DFT results

Crystal  Space group  Functional  Result
VNiIr  Cm  r2SCAN  states at Fermi level with spin-orbit coupling 0.72 per eV per atom; cohesive energy with spin-orbit coupling 5.58 eV/atom
LaPd2SbP  P4/nmm  r2SCAN  states at Fermi level with spin-orbit coupling 0.30 per eV per atom